First-principles data

Formula; Symmetry; System; Theory; Result
Pb2SnTiO6; R3m; neutral Pb vacancy (site 2 of 2), 30-atom cell, from the pure elements; revPBE; formation energy 4.5 eV
(10-10)-oriented Fe2P-type Pt2Ge surface; P-62m, no. 189; film thickness 5.9 Å; DFT-PBE; surface energy 1.3 J/m2
(110)-oriented orthorhombic HfTiSi2 surface; Pmc21, no. 26; film thickness 9.0 Å; r2SCAN+SOC; density of states within about 0.2 eV of the Fermi level 0.681 states/eV per atom
PtCu3; C2/m; -; DFT-PBEsol; volume 12 Å³/atom